Calculated properties

With r2SCAN, we obtain for tetragonal Al4Ir5Mn [P4/mmm] a density of states at the Fermi level of 0.15 per eV per atom. With r2SCAN, we obtain for NiSbS [Pmn21] a density of states at the Fermi level of 0.44 per eV per atom. With r2SCAN, we obtain for monoclinic LaRuSi2 [P21/m] a density of states at the Fermi level of 0.42 per eV per atom. Calculations on orthorhombic Cu2Si3Sr3 [Cmcm] with r2SCAN yield a density of states at the Fermi level of 0.51 per eV per atom.